First-principles data

Calculations on an O atom (bonded to 2 Ga and 1 Zn; 2.85 Å from the defect) at interstitial H (charge +1; as a hydroxyl; nearest metals Ga at 2.4 Å, Zn at 2.6 Å, Ga at 2.6 Å, In at 2.7 Å and In at 2.7 Å) in amorphous InGaZnO4 (cooled at 270 K/ps) with HSE06 on r2SCAN geometries (remark: such values missed their lab check; a learned potential made the glass) yield a ¹⁷O quadrupole coupling constant (C_Q) of 4.67 MHz.